DFT results

[r²SCAN+U] Li8Ni15Sn4O27 [P1] (remark: the magnetic order is undecided): largest atom-resolved magnetic moment = 1.69 μB, magnetic polarization J = 0.05 T, energy advantage of parallel spin alignment over the best alternative arrangement = -28 meV per magnetic atom
[r²SCAN+U] Sr2FeRuO6 [No. 148]: largest atom-resolved magnetic moment = 3.93 μB, magnetic polarization J = 0.00 T, energy advantage of parallel spin alignment over the best alternative arrangement = -68 meV per magnetic atom
[r²SCAN+U] K2V4O9 [No. 82]: largest atom-resolved magnetic moment = 0.68 μB, magnetic polarization J = 0.00 T
[DFT (r2SCAN)] Y2Fe3Ir [R-3m]: largest atom-resolved magnetic moment = 2.82 μB, magnetic polarization J = 0.76 T, absolute spin polarisation at the Fermi level = 41 %, energy advantage of parallel spin alignment over the best alternative arrangement = 129 meV per magnetic atom